Simulation summary

| Crystal | System | Functional | Remark | Result |
|---|---|---|---|---|
| gas-phase reaction SiH3(NMe2) + NH3 → SiH3(NH2) + HNMe2 | - | PBE0-D3(BJ) | not checked against measurements; the barrier from the reactants' complex may be much higher | enthalpy of activation, ΔH‡, at T = 298 K for a single step, with separated reactants as the zero of enthalpy 92.1 kJ mol⁻¹; entropy of activation at 298 K and 1 bar (elementary step, from separated reactants) -164 J/(mol K) |
| gas-phase reaction SnCl3(NEtMe) → SnCl3(NHMe) + C2H4 | - | ωB97M(2)//PBE0-D3(BJ) | not checked against measurements | ΔH‡ (298 K), one step 283.9 kJ mol⁻¹ |
| the gas-phase reaction H2O + cyclo[OSiH2OSiH2OSiH2] → HOSiH2OSiH2OSiH2OH | second reactant: a molecular model of a siloxane ring of three Si; surface modeled: silica | CCSD(T)//ωB97X-D3(BJ) | not checked against measurements | enthalpy barrier at 298 K with respect to the free reactants on the singlet potential energy surface 110.8 kJ mol⁻¹ |
| the gas-phase ligand exchange Hf(CH3O)4 + Si2H6 → HfH(CH3O)3 + CH3OSiH2SiH3 | - | PBE0-D3(BJ)//ωB97X-D3(BJ) | not checked against measurements; the saddle lies below the separated products | enthalpy barrier at 298 K with respect to the free reactants on the singlet potential energy surface 29.9 kJ mol⁻¹ |
| the gas-phase reaction cyclo[CH(CH2CH3)CH2CH2CH2CH2CH2] → cyclo[C(CH2CH3)CH2CH2CH2CH2CH] + H2 | - | CCSD(T)//ωB97M-V | the same calculation in ωB97M-V missed its lab check on main-group barriers | enthalpy of activation at 298 K for a single step 444.0 kJ mol⁻¹ |
| gas-phase reaction Zr(N(CH3)2)3Cp → Zr(CH3NCH2)(N(CH3)2)Cp + HN(CH3)2 | - | ωB97M(2)//PBE0-D3(BJ) | the same calculation in ωB97M-V missed its lab check on main-group barriers; the saddle lies below the separated products | enthalpy of activation at 298 K for a single step 128.0 kJ mol⁻¹ |
| gas-phase reaction SiCl4 + NH3 → SiCl3(NH2) + HCl | - | CCSD(T)//PBE0-D3(BJ) | not checked against measurements; the barrier from the reactants' complex may be much higher | enthalpy of activation, ΔH‡, at T = 298 K for a single step, with separated reactants as the zero of enthalpy 78.4 kJ mol⁻¹ |
| the gas-phase reaction Ir(iPr-amd)(chd) + H2 → IrH(chd) + HiPr-amd | chd: 1,3-cyclohexadiene, iPr-amd: N,N'-diisopropylacetamidinato | PBE0-D3(BJ) | not checked against measurements; the saddle lies below the separated products; oxidative addition wasn't searched | enthalpy of activation, ΔH‡, at T = 298 K for a single step, with separated reactants as the zero of enthalpy 39.0 kJ mol⁻¹; entropy of activation at 298 K and 1 bar (elementary step, from separated reactants) -133 J/(mol K) |
| gas-phase reaction Al(CH3)3 + Si(OOH)(OSiH3)3 → Al(OOSi(OSiH3)3)(CH3)2 + CH4 | second reactant: a molecular model of a hydroperoxide; surface modeled: silica | PBE0-D3(BJ)//ωB97X-D3(BJ) | not checked against measurements; another of the model's groups binds in the highest saddle, which may lie too low | enthalpy barrier at 298 K with respect to the free reactants on the singlet potential energy surface -51.9 kJ mol⁻¹ |
| gas-phase addition of SiH2Cl2 to MoOCl4 to form Mo(SiH2ClO)Cl5 | - | PW6B95-D3(BJ)//ωB97X-D3(BJ) | not checked against measurements | enthalpy barrier at 298 K with respect to the free reactants on the singlet potential energy surface 92.8 kJ mol⁻¹ |
| gas-phase reaction As(NMe2)3 + H2O → As(NMe2)2(OH) + HNMe2 | - | ωB97M-V//PBE0-D3(BJ) | not checked against measurements; the barrier from the reactants' complex may be much higher | enthalpy of activation, ΔH‡, at T = 298 K for a single step, with separated reactants as the zero of enthalpy 72.1 kJ mol⁻¹; activation Gibbs energy ΔG‡ at 298 K and 1 bar for a single step, with separated reactants as the zero of energy 119 kJ mol⁻¹; activation Gibbs energy ΔG‡ at 500 K and 1 bar for a single step, with separated reactants as the zero of energy 151 kJ mol⁻¹; activation Gibbs energy ΔG‡ at 700 K and 1 bar for a single step, with separated reactants as the zero of energy 182 kJ mol⁻¹ |
| gas-phase reaction SiFI3 → SiFI + I2 | - | r²SCAN-D4//PBE0-D3(BJ) | the same calculation in ωB97M-V missed its lab check on main-group barriers; the saddle lies below the separated products | enthalpy of activation at 298 K for a single step 284.9 kJ mol⁻¹ |
| gas-phase reaction HfCpCl3 + Si(OOH)(OSiH3)3 → Hf(OOSi(OSiH3)3)Cl3 + CpH | second reactant: a molecular model of a hydroperoxide; surface modeled: silica | PBE0-D3(BJ)//ωB97X-D3(BJ) | not checked against measurements; another of the model's groups binds in the highest saddle, which may lie too low; part of the path wasn't followed, so the barrier may be higher | enthalpy barrier at 298 K with respect to the free reactants on the singlet potential energy surface 38.4 kJ mol⁻¹ |
| gas-phase reaction InCl2(NMe2) → InHCl2 + MeN=CH2 | - | CCSD(T)//PBE0-D3(BJ) | not checked against measurements | ΔH‡ (298 K), one step 163.9 kJ mol⁻¹ |
| the gas-phase oxidative addition W(CO)5 + SiH2Cl2 → W(SiH2Cl)Cl(CO)5 | - | PBE0-D3(BJ)//ωB97X-D3(BJ) (ωB97X-V for some structures) | the same calculation in ωB97M-V missed its lab check on activation energies | enthalpy barrier at 298 K with respect to the free reactants on the singlet potential energy surface -5.1 kJ mol⁻¹ |
| the gas-phase reaction SnCl3(NHEt) → SnHCl3 + HN=CHMe | - | ωB97M(2)//PBE0-D3(BJ) | not checked against measurements | ΔH‡ (298 K), one step 230.7 kJ mol⁻¹ |